Computed values

We ran Boltzmann equation in PET-MAD, on a structure that the potential relaxed and DFT didn't on Rb3BiO4 (R3c) (temperature: 300) and found that its orientationally averaged κph at room temperature from the BTE with MLIP force constants is 0.85 W/m·K, its phonon thermal conductivity in the direction of highest conductivity at room temperature from Boltzmann transport calculations with an ML potential is 0.86 W/m·K, its min. principal κL (300 K, BTE, MLIP) is 0.84 W/m·K, its anisotropy factor κ_lat(max)/κ_lat(min) at room temperature from the BTE with MLIP force constants is 1.03, its Tr(κL)/3 of the isotope-pure crystal at room temperature from the phonon Boltzmann equation with an ML interatomic potential is 0.86 W/m·K and its average fractional linewidth Γ/ω at room temperature from the phonon BTE with an ML potential is 7.7 %. We ran Boltzmann equation in PET-MAD (on a structure that the potential relaxed and DFT didn't) on SrCa₂Bi₂ (No. 164) (temperature: 300) and found that its orientationally averaged κph at room temperature from the BTE with MLIP force constants is 1.80 W/m·K, its phonon thermal conductivity in the direction of highest conductivity at room temperature from Boltzmann transport calculations with an ML potential is 1.90 W/m·K, its min. principal κL (300 K, BTE, MLIP) is 1.70 W/m·K, its anisotropy factor κ_lat(max)/κ_lat(min) at room temperature from the BTE with MLIP force constants is 1.15, its Tr(κL)/3 of the isotope-pure crystal at room temperature from the phonon Boltzmann equation with an ML interatomic potential is 1.80 W/m·K and its average fractional linewidth Γ/ω at room temperature from the phonon BTE with an ML potential is 2.1 %. We ran Boltzmann equation in PET-MAD, on a structure that the potential relaxed and DFT didn't on barium hexafluoroplatinate (No. 148) (temperature: 300) and found that its orientationally averaged κph at room temperature from the BTE with MLIP force constants is 2.69 W/m·K, its phonon thermal conductivity in the direction of highest conductivity at room temperature from Boltzmann transport calculations with an ML potential is 3.79 W/m·K, its min. principal κL (300 K, BTE, MLIP) is 2.15 W/m·K, its anisotropy factor κ_lat(max)/κ_lat(min) at room temperature from the BTE with MLIP force constants is 1.77, its Tr(κL)/3 of the isotope-pure crystal at room temperature from the phonon Boltzmann equation with an ML interatomic potential is 2.70 W/m·K and its average fractional linewidth Γ/ω at room temperature from the phonon BTE with an ML potential is 2.8 %. When rock-salt yttrium nitride (No. 225) (temperature: 300) is calculated with Boltzmann equation in PET-MAD, on a structure that the potential relaxed and DFT didn't, the orientationally averaged κph at room temperature from the BTE with MLIP force constants is 16.62 W/m·K, the phonon thermal conductivity in the direction of highest conductivity at room temperature from Boltzmann transport calculations with an ML potential is 16.62 W/m·K, the min. principal κL (300 K, BTE, MLIP) is 16.62 W/m·K, the anisotropy factor κ_lat(max)/κ_lat(min) at room temperature from the BTE with MLIP force constants is 1.00, the Tr(κL)/3 of the isotope-pure crystal at room temperature from the phonon Boltzmann equation with an ML interatomic potential is 16.63 W/m·K and the average fractional linewidth Γ/ω at room temperature from the phonon BTE with an ML potential is 2.0 %. We ran Boltzmann equation in PET-MAD, on a structure that the potential relaxed and DFT didn't on Li₂ThSb₂ (No. 164) (temperature: 300, grain: 50) and found that its orientationally averaged κph at room temperature from the BTE with MLIP force constants is 5.93 W/m·K, its phonon thermal conductivity in the direction of highest conductivity at room temperature from Boltzmann transport calculations with an ML potential is 6.92 W/m·K, its min. principal κL (300 K, BTE, MLIP) is 3.93 W/m·K, its anisotropy factor κ_lat(max)/κ_lat(min) at room temperature from the BTE with MLIP force constants is 1.76, its Tr(κL)/3 of the isotope-pure crystal at room temperature from the phonon Boltzmann equation with an ML interatomic potential is 6.00 W/m·K and its average fractional linewidth Γ/ω at room temperature from the phonon BTE with an ML potential is 0.8 %. When La₄O₄TeSe (No. 123) (temperature: 300) is calculated with Boltzmann equation in PET-MAD, on a structure that the potential relaxed and DFT didn't, the orientationally averaged κph at room temperature from the BTE with MLIP force constants is 8.29 W/m·K, the phonon thermal conductivity in the direction of highest conductivity at room temperature from Boltzmann transport calculations with an ML potential is 10.79 W/m·K, the min. principal κL (300 K, BTE, MLIP) is 3.30 W/m·K, the anisotropy factor κ_lat(max)/κ_lat(min) at room temperature from the BTE with MLIP force constants is 3.27, the Tr(κL)/3 of the isotope-pure crystal at room temperature from the phonon Boltzmann equation with an ML interatomic potential is 8.46 W/m·K and the average fractional linewidth Γ/ω at room temperature from the phonon BTE with an ML potential is 1.4 %. We ran Boltzmann equation in PET-MAD, on a structure that the potential relaxed and DFT didn't on NbS₂Cl₂ (No. 12) (temperature: 300) and found that its orientationally averaged κph at room temperature from the BTE with MLIP force constants is 5.93 W/m·K, its Tr(κL)/3 of the isotope-pure crystal at room temperature from the phonon Boltzmann equation with an ML interatomic potential is 5.97 W/m·K, its average fractional linewidth Γ/ω at room temperature from the phonon BTE with an ML potential is 1.5 %, its relative coherence contribution to the lattice thermal conductivity at room temperature (BTE, machine-learned potential) is 2 %, its MLIP-BTE ratio of four-phonon to total scattering for heat-conducting modes at room temperature is 7 % and its thermal-conductivity-weighted median phonon mean free path at room temperature from the BTE with a machine-learning interatomic potential is 47.1 nm. When RbCaI3 (Pnma) (temperature: 300) is calculated with Boltzmann equation in PET-MAD, on a structure that the potential relaxed and DFT didn't, the orientationally averaged κph at room temperature from the BTE with MLIP force constants is 0.37 W/m·K, the phonon thermal conductivity in the direction of highest conductivity at room temperature from Boltzmann transport calculations with an ML potential is 0.41 W/m·K, the min. principal κL (300 K, BTE, MLIP) is 0.32 W/m·K, the anisotropy factor κ_lat(max)/κ_lat(min) at room temperature from the BTE with MLIP force constants is 1.28, the Tr(κL)/3 of the isotope-pure crystal at room temperature from the phonon Boltzmann equation with an ML interatomic potential is 0.37 W/m·K and the average fractional linewidth Γ/ω at room temperature from the phonon BTE with an ML potential is 7.1 %. We ran Boltzmann equation in PET-OMat, on a structure that the potential relaxed and DFT didn't on SmThN2Br (P3m1) (temperature: 300) and found that its orientationally averaged κph at room temperature from the BTE with MLIP force constants is 7.00 W/m·K, its phonon thermal conductivity in the direction of highest conductivity at room temperature from Boltzmann transport calculations with an ML potential is 9.66 W/m·K, its min. principal κL (300 K, BTE, MLIP) is 1.66 W/m·K, its anisotropy factor κ_lat(max)/κ_lat(min) at room temperature from the BTE with MLIP force constants is 5.80, its Tr(κL)/3 of the isotope-pure crystal at room temperature from the phonon Boltzmann equation with an ML interatomic potential is 7.16 W/m·K and its average fractional linewidth Γ/ω at room temperature from the phonon BTE with an ML potential is 1.5 %. When half-Heusler ScPdSb (temperature: 300) is calculated with Boltzmann equation in PET-MAD, on a structure that the potential relaxed and DFT didn't, the orientationally averaged κph at room temperature from the BTE with MLIP force constants is 14.31 W/m·K, the phonon thermal conductivity in the direction of highest conductivity at room temperature from Boltzmann transport calculations with an ML potential is 14.31 W/m·K, the min. principal κL (300 K, BTE, MLIP) is 14.31 W/m·K, the anisotropy factor κ_lat(max)/κ_lat(min) at room temperature from the BTE with MLIP force constants is 1.00, the Tr(κL)/3 of the isotope-pure crystal at room temperature from the phonon Boltzmann equation with an ML interatomic potential is 14.70 W/m·K and the average fractional linewidth Γ/ω at room temperature from the phonon BTE with an ML potential is 0.5 %. When LaLuS₃ (No. 63) (temperature: 300) is calculated with Boltzmann equation in PET-MAD, on a structure that the potential relaxed and DFT didn't, the orientationally averaged κph at room temperature from the BTE with MLIP force constants is 3.57 W/m·K, the phonon thermal conductivity in the direction of highest conductivity at room temperature from Boltzmann transport calculations with an ML potential is 4.67 W/m·K, the min. principal κL (300 K, BTE, MLIP) is 2.98 W/m·K, the anisotropy factor κ_lat(max)/κ_lat(min) at room temperature from the BTE with MLIP force constants is 1.57, the Tr(κL)/3 of the isotope-pure crystal at room temperature from the phonon Boltzmann equation with an ML interatomic potential is 3.59 W/m·K and the average fractional linewidth Γ/ω at room temperature from the phonon BTE with an ML potential is 1.8 %. We ran Boltzmann equation in PET-MAD, on a structure that the potential relaxed and DFT didn't on LiCu₂VS₄ (No. 42) (temperature: 300) and found that its orientationally averaged κph at room temperature from the BTE with MLIP force constants is 5.28 W/m·K, its phonon thermal conductivity in the direction of highest conductivity at room temperature from Boltzmann transport calculations with an ML potential is 7.34 W/m·K, its min. principal κL (300 K, BTE, MLIP) is 1.80 W/m·K, its anisotropy factor κ_lat(max)/κ_lat(min) at room temperature from the BTE with MLIP force constants is 4.06, its Tr(κL)/3 of the isotope-pure crystal at room temperature from the phonon Boltzmann equation with an ML interatomic potential is 5.32 W/m·K and its average fractional linewidth Γ/ω at room temperature from the phonon BTE with an ML potential is 2.2 %.